First-principles data

Task: estimate the DFT-LDA result for the (100) surface plane of monoclinic Pd8AgTe2 (C2/m) (13.8 Å film).
Answer: work function Φ 4.90 eV

Q: What does r2SCAN meta-GGA give for the (110) surface of CoPt2Cu (P4/mmm) (3.8 Å film)?
A: The work function Φ is 5.17 eV.

Task: estimate the HSE06 hybrid DFT result for the (001) surface plane of tetragonal SrNi4P2 (P42/mnm) (3.5 Å film) (remark: doubtful: it includes the strain energy of another functional's geometry).
Answer: surface energy σ 1.12 J m⁻²

Task: estimate the HSE06 hybrid DFT result for the (101) surface plane of tetragonal MnAu4Ag (P4/mmm) (6.3 Å film) (remark: not the ground state).
Answer: theoretical bandgap energy 0.00 eV

Task: estimate the DFT (PBEsol) result for Pd at the Cu position (PdCu) (14-fold site) in orthorhombic Ir3CoCu2Al6 (Pmm2) (1 in 8).
Answer: unit-cell parameter a 2.926 Å, unit-cell parameter b 4.211 Å, unit cell dimension c 12.65 Å, doped-site bond distance d_avg, averaged over the 14 nearest neighbours 2.768 Å and relative change in volume per atom 0.329 %

Q: What does DFT (PBEsol) give for monoclinic Pb3SSeTe (C2/m)?
A: The K0 is 51 GPa.

Task: estimate the r2SCAN meta-GGA result for a neutral missing P atom (VP) (next to 7 Mg) in trigonal CaMg5P4 (P-3m1) (40-atom cell).
Answer: average outward displacement of the defect's nearest neighbors -0.020 Å and maximum atomic displacement in the host lattice 0.283 Å

Task: estimate the HSE06 hybrid DFT result for La2AuCu (Pmn21).
Answer: electronic DOS in a window of about ±0.2 eV centered on the Fermi energy 0.493 states/eV per atom

Q: What does MACE-MPA-0 (machine-learned potential) give for monoclinic Mg2Cd4S4TeSe (Cm)?
A: The K0 is 46 GPa.

Q: What does MACE-MPA-0 (machine-learned potential) give for Ge at the S position (GeS) in famatinite Cu3SbS4 (1 in 16)?
A: The energy of substitution is 0.90 eV.

Task: estimate the WC result for the (111) surface plane of cubic RhPt3 (Pm-3m) (6.7 Å film).
Answer: work function Φ 5.62 eV

Q: What does DFT (PBEsol) give for a (100)-oriented slab of FePtNi (about 8 Å thick (on the ordered crystal's own axes))?
A: The work function Φ is 5.14 eV.